First-principles data

Crystal & Symmetry & Case & Method & Remark & Result \\
\hline
rhombohedral CsKCl & #160 & - & DFT (PBEsol) & - & ρ$_{ph}$(300 K) along the most conductive axis 14.51 uOhm cm; maximum-to-minimum directional resistivity ratio 35.00; resistivity due to phonon scattering at 77 K, calculated with Ziman's formula 4.74 uOhm cm; temperature coefficient of resistivity (TCR) due to electron-phonon scattering at 300 K 0.341 % per K; Drude relaxation time at 300 K 48.3 fs; DFT-PBEsol intraband plasma frequency 2.17 eV \\
orthorhombic KIn$_{3}$Cl$_{6}$ & #26 & (120)-oriented surface & r2SCAN+rVV10 & perhaps lowered by a distortion & surface energy σ 0.08 J m⁻² \\